DFT results

## Cd₅OS₄ in I4̄m2, No. 119
DFT-HSE06 results
magnetic moment: 0.00 μB per atom

## delafossite silver gallate in R3̄m, No. 166
DFT-r2SCAN results
magnetic moment: 0.00 μB per atom